Compound & Space group & Theory & Result \\
\hline
BaCo4O7Yb & Cc & r²SCAN+U & net magnetic moment μ 0.15 μB/atom \\
LaNi4Sn6 & Fmm2 & r²SCAN & Sn 5s orbital occupancy per atom 1.5; normalized first moment of the occupied Sn 5s projected density of states about EF -7.76 eV; Sn 5p orbital occupancy per atom 2.7; normalized first moment of the occupied Sn 5p projected density of states about EF -3.56 eV \\
In2Pd4Sc3 & P-3m1 & r²SCAN & ⟨q_Bader⟩(Sc) 1.54 e; ⟨q_Bader⟩(Pd) -1.15 e; ⟨q_Bader⟩(In) -0.01 e \\
BiCa2LiSe4 & P2/m & r²SCAN+rVV10 shifted to the HSE06 gap & calculated onset energy in excess of the band gap Eg 0.16 eV; photon energy hν at the 10 per micron onset of direct absorption 2.97 eV; optical absorption coefficient for vertical transitions at a wavelength of 589 nm 0.00 per μm; ideal solar cell efficiency for a 0.5 μm thick absorber with direct absorption only 13.2 % \\